Computed values

## ZnAu5Sr(100) [I-4m2, No. 119], 10.7 Å thick film
PBEsol results
remark: doubtful
DOS within ~0.2 eV of EF: 0.321 states/eV per atom

## InZn2Hf3, thin (101)-oriented layer, ~12 Å thick ({301} of the parent tetragonal lattice)
AM05 results
DOS within ~0.2 eV of EF: 1.015 states/eV per atom

## InZnNiPd(110) [F-43m, No. 216], 8.7 Å thick film
r2SCAN results
DOS within ~0.2 eV of EF: 0.488 states/eV per atom

## NbCs2Br2I4 [C2/m, No. 12]
PBEsol results
DOS within ~0.2 eV of EF: 0.991 states/eV per atom

## NiAg2Al5 [R3m]
HSE06 results
DOS within ~0.2 eV of EF: 0.336 states/eV per atom

## MoV3(110) [Fm-3m, No. 225], 4.2 Å thick film
r2SCAN results
DOS within ~0.2 eV of EF: 1.579 states/eV per atom

## Al2Mo(001) [Cmcm, No. 63], 7.3 Å thick film
SCAN+rVV10 results
DOS within ~0.2 eV of EF: 0.685 states/eV per atom

## Mg4Cu2Zn [R-3m], (0001) surface, 14.1 Å film
PBEsol results
DOS within ~0.2 eV of EF: 0.383 states/eV per atom

## RhFeBaP2(100) [I-4m2, No. 119], 3.8 Å thick film
r2SCAN results
DOS within ~0.2 eV of EF: 0.595 states/eV per atom
largest local spin magnetic moment μ_spin: 2.523 Bohr magnetons

## face-centered cubic Pt(311), 7.1 Å thick film
HSE12s results
DOS within ~0.2 eV of EF: 0.949 states/eV per atom

## PtMgBaGe2(100) [I-4m2, No. 119], 6.6 Å thick film
LDA results
DOS within ~0.2 eV of EF: 0.598 states/eV per atom

## Pt5Rh6Ta(010) [Cmmm, No. 65], 5.8 Å thick film
mBEEF results
DOS within ~0.2 eV of EF: 1.373 states/eV per atom

## GaZn2Ag8, thin (001)-oriented layer, roughly 12 angstroms thick, using the ordered phase's crystallographic axes, outermost silver atoms replaced by lithium
LDA results
DOS within ~0.2 eV of EF: 0.342 states/eV per atom

## Rb2PdPtO4 [Amm2], (010) surface, 4.9 Å film
PBEsol results
DOS within ~0.2 eV of EF: 0.751 states/eV per atom

## In8Ag(100) [I4/mmm, No. 139], 4.9 Å thick film
PBEsol results
remark: doubtful
DOS within ~0.2 eV of EF: 0.752 states/eV per atom

## V2Ta3C5 [C2/m, No. 12]
SOGGA results
DOS within ~0.2 eV of EF: 0.338 states/eV per atom